First-principles data

formula; space group; case; method; remark; result
AlCuTi₂; Pmmm; +3% biaxial strain in the (001) plane; EAM (force field); doubtful: it relaxed to a cell whose proportions differ from the given one's by over 8%; mean atomic volume 17 Å³/atom
2H-Te₂W; -; +1.5% uniaxial strain along [11-20]; r2SCAN+rVV10; -; "median optical excitation energy 3.530 eV; E(ε) − E(0) 2.221 meV per atom; σ_uniaxial (tensile > 0) 1.836 GPa"